compound & system & theory & remark & work of separation on the NiAl side of the interface, with the NiAl interfacial layer left behind [J/m2] \\
\hline
coincidence interface of NiAl(110) with Al-terminated α-Al2O3(0001) & coincidence-site match of 8:5 surface cells, θ = 0°, Al$_2$O$_3$ strain -1.8%, -3.7% & RPBE & not checked against measurements; an idealized interface; the partner is strained, as a thick film wouldn't be; a lower structure may exist; the conductor's atoms have changed the termination & 2.77 \\
coincidence interface of NiAl(110) with two sheets of graphene & supercell with 9:20 surface unit cells, rotation angle 30°, in-plane strains in graphene of 0.8% and -1.2% & rev-vdW-DF2 & not checked against measurements; an idealized interface & 3.55 \\